{"formula": "In2CTe", "sg": "R3m", "case": "Sb substituting for Te, 1 in 7", "xc": "PBE+D4", "density of states within about 0.4 eV of the Fermi energy [states/eV per atom]": 0.130}